At the MS0 level, NaAlSiS4 in I-4, tetragonal (with the lattice vectors of AgAlSiS4) (remark: doubtful) shows a hole effective mass mh* harmonically averaged over directions of 2.314 m0. According to DFT (r2SCAN), beta-aluminum titanate in Cmcm, orthorhombic has a hole effective mass mh* harmonically averaged over directions of 1.054 m0, a Voigt–Reuss–Hill shear modulus of 104.8 GPa, a VRH-averaged elastic modulus E of 268.1 GPa, a Poisson's ratio (Hill) of 0.280 and a polycrystalline P-wave velocity of 9.595 km/s. In experiments on it, the Young's modulus is 13 GPa and the Poisson's ratio is 0.2. At the r2SCAN+D3(BJ) level, C2F6Hg2O6S2 in P-1, triclinic (remark: doubtful) shows a hole effective mass mh* harmonically averaged over directions of 4.655 m0. According to rVV10, C6H18N8O6Te2 in P-1 (remark: doubtful) has a hole effective mass mh* harmonically averaged over directions of 7.638 m0. According to r2SCAN+rVV10, H2Ca2O3 in P-3m1, trigonal (remark: doubtful) has a hole effective mass mh* harmonically averaged over directions of 1.465 m0. At the DFT (PBEsol) level, Pb2OSe in P4/nmm, tetragonal shows a hole effective mass mh* harmonically averaged over directions of 0.694 m0. According to WC, Cu4Lu4Se7S in Imm2, orthorhombic has a hole effective mass mh* harmonically averaged over directions of 1.178 m0. According to TPSS, InB3N4 in Amm2 (-0.75% biaxial strain in the (010) plane) has a hole effective mass mh* harmonically averaged over directions of 0.382 m0, an elastic strain energy of 1.833 meV atom⁻¹ and a ⟨σ∥⟩ (tension positive) of -3.648 GPa. According to DFT (LDA), Zn2Ga3AlO8 in R-3m has a hole effective mass mh* harmonically averaged over directions of 2.021 m0. At the DFT (PBEsol) level, Rb3TaTe4 in I-43m, cubic shows a hole effective mass mh* harmonically averaged over directions of 0.782 m0. At the DFT (r2SCAN) level, PbLaAlS4 in P21/m, monoclinic shows a hole effective mass mh* harmonically averaged over directions of 0.894 m0. At the r2SCAN+D3(BJ) level, C2N2S3 in Pnma (at 8 GPa) shows a hole effective mass mh* harmonically averaged over directions of 1.660 m0.